Relaxed structures from a DFT study of Mo on Si's site at the Si core of the 90° Shockley partial in SiC (F-43m)

They can include metastable forms and reference structures, such as a clean host or a free molecule. Learned potentials proposed many of the starting structures, and made any amorphous part.

The defect in the dipole's cell (C288MoSi287, charge +1, net moment 1 μB), relaxed in r2SCAN:
576
Lattice="15.0888 -15.1411 0.0158 16.9147 15.1411 -0.0209 0 0 12.3218" pbc="T T T"
C 12.054 -10.415 0.009
Si 13.836 -9.778 0.008
C 8.443 -7.884 0.017
C 13.823 -7.883 0.007
Si 15.607 -7.254 0.006
C 15.644 -5.363 0.006
C 20.927 -5.38 0.007
Si 22.7 -4.784 0.024
Si 6.599 -4.707 0.011
Si 17.432 -4.733 0.004
C 22.753 -2.9 0.024
C 27.846 -2.915 0.007
C 6.526 -2.811 0.006
C 12.191 -2.822 0.001
C 17.538 -2.844 0.001
Si 2.879 -2.197 0.009
Si 14.034 -2.198 0.003
C 7.806 -0.356 0.012
C 2.637 -0.306 0.015
C 14.289 -0.313 0.004
Si 6.024 0.387 0.043
C 16.276 2.212 -0.001
C 27.268 2.157 0.004
C 11.065 2.343 0.001
Si 18.08 2.843 -0.005
Si 29.043 2.829 -0.008
Si 12.826 2.9 0.004
C 18.153 4.734 0.001
C 23.549 4.681 0.029
C 12.866 4.764 0.008
Si 25.351 5.327 0.004
Si 9.348 5.399 -0.005
Si 14.631 5.38 0.004
Si 19.95 5.353 0.005
C 9.341 7.248 0.001
C 14.636 7.256 0.007
C 19.966 7.253 0.002
Si 11.106 7.857 0.022
Si 16.402 7.889 0
Si 21.755 7.883 0.007
C 11.082 9.718 0.049
C 16.365 9.776 -0.004
C 21.731 9.787 -0.004
Si 12.828 10.357 0.006
Si 18.128 10.409 -0.008
C 18.035 12.301 -0.017
Si 10.901 0.5 0.113
Si 23.544 2.755 0.065
Si 24.523 -2.323 0.171
C 25.056 -0.499 0.606
C 26.591 -0.493 1.315
Si 8.801 0.512 1.264
C 13.053 -12.935 1.544
Si 14.813 -12.295 1.547
C 14.738 -10.406 1.547
C 20.029 -10.36 1.533
Si 16.504 -9.769 1.546
C 11.13 -7.888 1.548
C 16.491 -7.884 1.545
C 21.775 -7.875 1.542
Si 12.93 -7.255 1.548
Si 18.261 -7.249 1.544
C 12.966 -5.352 1.548
C 18.292 -5.368 1.544
C 7.551 -5.302 1.548
Si 20.067 -4.751 1.547
Si 9.372 -4.681 1.521
Si 14.772 -4.73 1.547
C 20.149 -2.868 1.541
C 9.422 -2.757 1.476
C 14.878 -2.836 1.548
Si 11.34 -2.159 1.531
Si 16.697 -2.204 1.54
C 22.171 -0.381 1.49
C 16.935 -0.318 1.526
Si 18.762 0.311 1.499
Si 30.175 0.312 1.506
C 3.258 2.232 1.532
C 13.645 2.221 1.543
C 18.96 2.199 1.529
C 8.449 2.325 1.49
Si 20.795 2.804 1.534
Si 4.973 2.917 1.526
Si 15.427 2.852 1.542
Si 10.205 2.955 1.538
C 15.495 4.737 1.544
C 20.846 4.709 1.543
C 26.244 4.665 1.539
C 10.22 4.798 1.543
Si 6.693 5.415 1.519
Si 11.992 5.385 1.548
Si 17.276 5.369 1.541
C 17.291 7.26 1.541
C 22.667 7.25 1.549
Si 13.749 7.875 1.548
Si 19.071 7.89 1.54
C 13.714 9.751 1.549
C 19.041 9.787 1.535
Si 15.463 10.396 1.536
Si 20.82 10.427 1.536
C 15.372 12.282 1.522
Si 17.11 12.93 1.521
C 16.893 14.822 1.51
Si 11.131 -9.807 1.551
Si 23.546 -7.287 1.554
Si 7.544 -7.238 1.56
C 23.542 -5.442 1.561
Si 25.292 -4.835 1.626
C 3.825 -2.815 1.554
Si 21.924 -2.271 1.554
Si 26.965 -2.328 1.554
Si 5.606 -2.149 1.569
C 5.315 -0.259 1.615
C 11.733 -0.295 1.581
Si 3.468 0.347 1.563
Si 13.494 0.332 1.555
Si 26.269 2.725 1.551
Si 22.654 5.326 1.567
C 11.989 7.245 1.558
C 25.263 -2.993 1.716
C 24.384 2.107 1.656
Si 23.92 0.232 1.869
C 9.119 -0.282 2.941
Si 8.605 -2.113 3.038
C 29.28 -0.336 3.007
Si 21.34 0.269 3.019
Si 27.401 0.265 2.961
Si 7.573 2.96 3.032
C 7.578 4.809 3.05
C 15.712 -12.926 3.086
Si 17.458 -12.282 3.091
C 12.051 -10.423 3.088
C 17.393 -10.4 3.086
Si 13.833 -9.782 3.086
Si 19.145 -9.754 3.084
C 8.443 -7.887 3.097
C 13.823 -7.887 3.086
C 19.13 -7.884 3.084
Si 15.607 -7.255 3.085
Si 20.893 -7.268 3.084
Si 10.238 -7.239 3.087
C 15.645 -5.365 3.085
C 20.903 -5.413 3.087
C 10.26 -5.312 3.079
Si 22.669 -4.843 3.094
Si 12.083 -4.708 3.089
Si 17.432 -4.734 3.084
Si 6.652 -4.643 3.094
C 22.676 -3.018 3.09
C 27.849 -2.902 3.101
C 12.166 -2.805 3.098
C 17.534 -2.847 3.081
C 6.649 -2.667 3.09
Si 2.862 -2.2 3.086
Si 14.026 -2.192 3.092
Si 19.326 -2.223 3.078
C 2.616 -0.308 3.081
C 14.29 -0.308 3.107
C 19.545 -0.335 3.057
Si 0.816 0.324 3.067
Si 16.103 0.325 3.084
Si 10.883 0.351 3.107
C 11.019 2.24 3.068
C 16.284 2.212 3.079
C 21.658 2.156 3.097
C 27.244 2.163 3.063
C 5.82 2.356 3.068
Si 18.088 2.841 3.074
Si 29.032 2.818 3.059
Si 12.795 2.859 3.081
C 12.847 4.737 3.086
C 18.159 4.735 3.079
C 23.546 4.68 3.129
Si 25.352 5.324 3.086
Si 9.342 5.407 3.079
Si 14.621 5.365 3.084
Si 19.957 5.357 3.083
C 14.629 7.245 3.086
C 9.338 7.256 3.085
C 19.977 7.264 3.08
Si 11.108 7.851 3.104
Si 16.396 7.883 3.081
Si 21.771 7.902 3.085
C 11.091 9.701 3.13
C 16.36 9.77 3.076
C 21.763 9.828 3.075
Si 12.827 10.36 3.094
Si 18.123 10.405 3.073
C 18.024 12.295 3.062
Si 14.465 12.917 3.054
Si 6.007 0.506 3.209
Si 23.533 2.755 3.186
Si 24.357 -2.346 3.268
C 23.844 -0.513 3.732
Si 8.1 0.515 4.255
C 22.304 -0.502 4.405
C 26.735 -0.38 4.547
C 13.037 -12.939 4.621
Si 14.804 -12.3 4.625
C 14.733 -10.409 4.628
C 20.027 -10.361 4.631
Si 11.15 -9.785 4.63
Si 16.5 -9.772 4.627
C 11.141 -7.878 4.625
C 16.487 -7.886 4.627
C 21.776 -7.876 4.624
Si 12.935 -7.25 4.626
Si 18.257 -7.252 4.624
Si 23.546 -7.279 4.64
Si 7.544 -7.238 4.636
C 12.972 -5.352 4.625
C 18.286 -5.374 4.625
C 23.544 -5.426 4.646
C 7.55 -5.304 4.632
Si 20.06 -4.764 4.625
Si 9.366 -4.672 4.627
Si 14.776 -4.73 4.626
C 20.135 -2.892 4.622
C 3.805 -2.833 4.62
C 14.884 -2.839 4.626
C 9.405 -2.74 4.628
Si 21.907 -2.328 4.612
Si 26.96 -2.272 4.632
Si 16.698 -2.204 4.622
Si 5.57 -2.148 4.622
C 16.933 -0.318 4.622
Si 3.409 0.336 4.637
Si 13.447 0.341 4.649
Si 18.741 0.315 4.604
Si 30.15 0.309 4.568
C 3.25 2.23 4.618
C 13.639 2.223 4.624
C 18.948 2.205 4.618
C 8.437 2.322 4.556
Si 15.426 2.849 4.619
Si 20.775 2.818 4.621
Si 26.339 2.805 4.637
Si 4.971 2.914 4.618
Si 10.195 2.908 4.603
C 15.494 4.736 4.623
C 20.839 4.719 4.627
C 26.28 4.709 4.621
C 10.215 4.771 4.612
Si 22.647 5.338 4.649
Si 6.694 5.409 4.598
Si 11.985 5.374 4.628
Si 17.276 5.365 4.62
C 11.987 7.238 4.64
C 17.289 7.256 4.62
C 22.664 7.257 4.63
Si 13.748 7.869 4.628
Si 19.069 7.885 4.62
C 13.716 9.742 4.628
C 19.036 9.779 4.612
Si 15.461 10.396 4.615
Si 20.813 10.418 4.612
C 15.368 12.286 4.601
Si 17.107 12.931 4.599
C 16.885 14.823 4.579
Si 25.301 -4.824 4.685
C 25.278 -2.973 4.74
Si 11.301 -2.156 4.655
C 5.155 -0.283 4.665
C 11.596 -0.272 4.696
C 24.558 2.141 4.741
Si 24.989 0.259 4.954
C 7.804 -0.292 5.946
Si 21.513 0.259 6.049
Si 8.313 -2.147 6.091
C 19.632 -0.338 6.103
C 29.361 -0.339 6.125
Si 27.567 0.263 6.081
C 21.689 2.157 6.138
C 5.871 2.257 6.139
Si 7.584 2.943 6.101
C 7.577 4.794 6.13
Si 9.343 5.393 6.149
C 18.028 12.297 6.143
Si 14.47 12.908 6.142
C 15.705 -12.927 6.167
Si 17.451 -12.282 6.167
C 12.054 -10.416 6.171
C 17.393 -10.396 6.167
Si 13.835 -9.779 6.17
Si 19.144 -9.738 6.162
C 8.443 -7.885 6.177
C 13.823 -7.883 6.168
C 19.136 -7.867 6.165
Si 15.607 -7.253 6.168
Si 20.905 -7.251 6.165
Si 10.242 -7.248 6.165
C 15.644 -5.363 6.168
C 20.927 -5.38 6.169
C 10.273 -5.334 6.153
Si 22.7 -4.784 6.185
Si 6.598 -4.704 6.169
Si 12.091 -4.718 6.165
Si 17.432 -4.733 6.166
C 22.753 -2.9 6.186
C 27.845 -2.916 6.168
C 6.521 -2.81 6.16
C 12.192 -2.823 6.167
C 17.538 -2.844 6.163
Si 2.869 -2.199 6.166
Si 14.034 -2.198 6.167
Si 19.337 -2.22 6.154
C 2.607 -0.311 6.182
C 14.289 -0.313 6.171
Si 0.803 0.322 6.159
Si 16.093 0.324 6.156
Si 6.035 0.361 6.157
C 16.277 2.212 6.161
C 27.268 2.157 6.166
C 11.075 2.351 6.156
Si 18.081 2.843 6.157
Si 23.544 2.754 6.226
Si 29.043 2.828 6.154
Si 12.829 2.904 6.162
C 18.153 4.733 6.162
C 23.549 4.681 6.189
C 12.868 4.767 6.168
Si 25.351 5.327 6.165
Si 14.632 5.38 6.164
Si 19.95 5.353 6.166
C 9.339 7.244 6.16
C 14.636 7.256 6.167
C 19.966 7.252 6.163
Si 11.104 7.855 6.181
Si 16.401 7.888 6.161
Si 21.754 7.883 6.167
C 11.081 9.716 6.209
C 16.362 9.774 6.156
C 21.729 9.786 6.156
Si 12.827 10.356 6.167
Si 18.125 10.407 6.152
Si 24.523 -2.323 6.332
Si 10.923 0.507 6.28
C 25.057 -0.5 6.767
Si 8.813 0.515 7.259
C 26.591 -0.493 7.477
C 9.402 -2.747 7.607
C 8.454 2.32 7.621
C 13.053 -12.936 7.707
Si 14.812 -12.295 7.709
C 14.738 -10.406 7.709
C 20.03 -10.365 7.691
Si 11.131 -9.807 7.713
Si 16.504 -9.77 7.708
C 11.13 -7.888 7.709
C 16.491 -7.884 7.707
C 21.776 -7.882 7.702
Si 12.93 -7.255 7.71
Si 23.546 -7.29 7.713
Si 7.543 -7.24 7.718
Si 18.261 -7.249 7.706
C 12.966 -5.353 7.71
C 18.292 -5.368 7.706
C 23.542 -5.444 7.721
C 7.547 -5.306 7.706
Si 20.067 -4.752 7.708
Si 9.364 -4.678 7.668
Si 14.772 -4.73 7.709
C 20.149 -2.869 7.702
C 3.82 -2.819 7.712
C 14.878 -2.837 7.711
Si 21.924 -2.272 7.715
Si 26.965 -2.329 7.716
Si 5.599 -2.159 7.714
Si 11.331 -2.153 7.69
Si 16.698 -2.204 7.702
C 22.171 -0.382 7.65
C 5.31 -0.271 7.738
C 16.936 -0.318 7.689
Si 3.462 0.344 7.707
Si 13.495 0.334 7.724
Si 18.762 0.311 7.66
Si 30.173 0.312 7.671
C 3.256 2.229 7.687
C 13.646 2.223 7.705
C 18.96 2.199 7.69
Si 26.269 2.725 7.712
Si 20.795 2.803 7.695
Si 4.973 2.91 7.663
Si 15.427 2.852 7.703
Si 10.203 2.958 7.684
C 15.495 4.738 7.704
C 20.846 4.708 7.704
C 26.244 4.665 7.7
C 10.22 4.8 7.701
Si 22.653 5.325 7.728
Si 6.696 5.405 7.67
Si 11.992 5.387 7.706
Si 17.276 5.368 7.702
C 11.989 7.246 7.719
C 22.666 7.249 7.71
C 17.29 7.259 7.702
Si 13.749 7.876 7.709
Si 19.07 7.888 7.701
C 13.714 9.751 7.71
C 19.039 9.785 7.696
Si 15.463 10.396 7.697
Si 20.817 10.423 7.693
C 15.371 12.281 7.684
Si 17.109 12.93 7.682
C 16.89 14.822 7.677
Si 25.292 -4.836 7.787
C 11.733 -0.291 7.752
C 24.384 2.107 7.817
C 25.263 -2.994 7.877
Si 23.92 0.232 8.03
C 9.065 -0.309 8.952
Si 27.401 0.264 9.123
C 15.717 -12.926 9.248
Si 17.462 -12.283 9.248
C 12.051 -10.423 9.25
C 17.396 -10.401 9.247
Si 13.833 -9.782 9.248
Si 19.148 -9.758 9.241
C 13.823 -7.887 9.248
C 19.132 -7.888 9.245
Si 15.607 -7.256 9.247
Si 20.895 -7.272 9.243
Si 10.236 -7.237 9.246
C 15.645 -5.366 9.247
C 20.904 -5.416 9.248
C 10.255 -5.303 9.235
Si 12.081 -4.707 9.248
Si 17.432 -4.734 9.245
C 17.535 -2.847 9.243
C 6.637 -2.689 9.243
Si 2.868 -2.2 9.246
Si 8.573 -2.153 9.177
Si 19.326 -2.223 9.239
C 2.634 -0.306 9.244
C 19.546 -0.335 9.218
C 29.279 -0.336 9.171
Si 0.823 0.324 9.229
Si 16.106 0.325 9.246
Si 21.341 0.268 9.18
C 16.284 2.212 9.241
C 27.244 2.163 9.225
C 5.819 2.344 9.212
C 11.014 2.256 9.227
Si 18.087 2.841 9.235
Si 29.032 2.818 9.22
Si 7.569 2.937 9.165
Si 12.797 2.865 9.238
C 12.848 4.742 9.246
C 18.158 4.735 9.24
C 7.581 4.795 9.206
Si 25.352 5.324 9.247
Si 9.343 5.404 9.235
Si 14.622 5.368 9.244
Si 19.956 5.356 9.244
C 14.63 7.247 9.247
C 9.338 7.254 9.245
C 19.976 7.262 9.241
Si 16.398 7.884 9.242
Si 21.769 7.898 9.245
C 16.361 9.772 9.237
C 21.759 9.823 9.235
Si 18.124 10.406 9.233
C 18.029 12.297 9.224
Si 14.465 12.917 9.216
C 8.442 -7.887 9.257
Si 22.669 -4.844 9.254
Si 6.646 -4.659 9.25
C 22.676 -3.019 9.251
C 27.849 -2.902 9.263
C 12.161 -2.805 9.257
Si 14.025 -2.192 9.252
C 14.293 -0.307 9.271
Si 10.867 0.377 9.26
Si 6.008 0.495 9.283
C 21.658 2.156 9.258
Si 23.533 2.755 9.347
C 23.545 4.68 9.29
Si 11.108 7.851 9.264
C 11.091 9.701 9.291
Si 12.827 10.36 9.256
Si 24.357 -2.347 9.429
C 23.844 -0.514 9.893
Mo 8.133 0.42 10.517
C 22.304 -0.502 10.566
C 26.734 -0.38 10.708
Si 30.153 0.31 10.729
C 8.442 2.388 10.735
C 16.892 14.824 10.741
C 13.039 -12.938 10.782
Si 14.807 -12.3 10.786
C 14.735 -10.409 10.789
C 20.034 -10.366 10.789
Si 11.149 -9.784 10.79
Si 16.502 -9.773 10.787
C 11.14 -7.875 10.785
C 16.488 -7.887 10.787
C 21.779 -7.88 10.784
Si 18.258 -7.253 10.784
Si 23.547 -7.28 10.801
Si 7.543 -7.241 10.798
Si 12.935 -7.25 10.786
C 12.97 -5.352 10.784
C 18.287 -5.375 10.786
C 23.544 -5.427 10.807
C 7.548 -5.307 10.793
Si 20.06 -4.765 10.785
Si 25.301 -4.824 10.846
Si 9.362 -4.676 10.789
Si 14.775 -4.73 10.786
C 20.135 -2.892 10.783
C 3.817 -2.825 10.782
C 14.883 -2.84 10.786
C 9.394 -2.727 10.79
Si 21.907 -2.328 10.773
Si 26.96 -2.272 10.793
Si 5.588 -2.16 10.782
Si 11.299 -2.156 10.81
Si 16.699 -2.204 10.783
C 5.232 -0.273 10.816
C 11.577 -0.27 10.845
C 16.936 -0.318 10.783
Si 3.437 0.345 10.791
Si 13.444 0.342 10.806
Si 18.742 0.315 10.765
C 3.26 2.231 10.778
C 13.633 2.224 10.784
C 18.948 2.205 10.779
Si 15.425 2.849 10.78
Si 20.775 2.818 10.782
Si 26.339 2.805 10.798
Si 4.98 2.911 10.776
Si 10.217 2.932 10.772
C 15.493 4.736 10.783
C 20.839 4.719 10.788
C 26.279 4.71 10.783
C 10.221 4.786 10.775
Si 22.647 5.337 10.81
Si 6.7 5.403 10.757
Si 11.992 5.382 10.789
Si 17.276 5.366 10.781
C 11.989 7.242 10.801
C 17.29 7.257 10.781
C 22.663 7.256 10.791
Si 13.751 7.872 10.789
Si 19.07 7.886 10.781
C 13.718 9.745 10.789
C 19.039 9.783 10.774
Si 15.463 10.398 10.776
Si 20.816 10.419 10.774
C 15.372 12.287 10.762
Si 17.111 12.932 10.761
C 25.278 -2.973 10.901
C 24.557 2.141 10.902
Si 24.988 0.259 11.115
Si 21.513 0.259 12.21
Si 27.567 0.263 12.241
C 15.712 -12.926 12.327
Si 17.457 -12.282 12.33
C 17.396 -10.397 12.327
Si 19.147 -9.74 12.323
C 19.138 -7.869 12.324
Si 20.906 -7.251 12.324
Si 10.241 -7.246 12.326
C 10.271 -5.331 12.316
Si 12.091 -4.718 12.324
Si 8.337 -2.191 12.315
Si 19.337 -2.22 12.315
C 19.633 -0.338 12.264
C 29.362 -0.339 12.284
Si 0.816 0.324 12.316
Si 16.093 0.324 12.314
C 21.69 2.157 12.299
C 5.873 2.27 12.314
Si 7.581 2.961 12.299
C 7.579 4.805 12.302
Si 14.471 12.908 12.303
